Computed values

α-quartz silica, evaluated at temperature T = 600 K by r²SCAN → median mean free path of heat carriers 2.1 nm, median group velocity vg of the heat carriers 3.4 km/s, median phonon lifetime (heat-carrying modes) 0.70 ps
breathing pyrochlore CuInCr4S8, evaluated at temperature T = 600 K by r²SCAN → median mean free path of heat carriers 78 nm, median group velocity vg of the heat carriers 2.9 km/s, median phonon lifetime (heat-carrying modes) 21 ps
Cs2SnS3 (C2/m), evaluated at temperature T = 300 K by r2SCAN+rVV10 → median mean free path of heat carriers 6.8 nm, median group velocity vg of the heat carriers 1.6 km/s, median phonon lifetime (heat-carrying modes) 4.0 ps
Y2CuAuO4 (P-6m2), evaluated at temperature T = 300 K by r²SCAN → median mean free path of heat carriers 87 nm, median group velocity vg of the heat carriers 2.9 km/s, median phonon lifetime (heat-carrying modes) 32 ps
Rb2K2HgSb2 (R-3m), evaluated at temperature T = 300 K by r2SCAN+rVV10 → median mean free path of heat carriers 24 nm, median group velocity vg of the heat carriers 1.3 km/s, median phonon lifetime (heat-carrying modes) 16 ps
MoSeS (P-6m2), at 300 K by r2SCAN+rVV10 → median mean free path of heat carriers 150 nm, median group velocity vg of the heat carriers 3.3 km/s, median phonon lifetime (heat-carrying modes) 32 ps
LiInRh4O8 (F-43m), evaluated at temperature T = 300 K by r²SCAN → median mean free path of heat carriers 130 nm, median group velocity vg of the heat carriers 3.0 km/s, median phonon lifetime (heat-carrying modes) 36 ps
hcp rhenium, evaluated at temperature T = 600 K by r²SCAN → median mean free path of heat carriers 28 nm, median group velocity vg of the heat carriers 2.2 km/s, median phonon lifetime (heat-carrying modes) 13 ps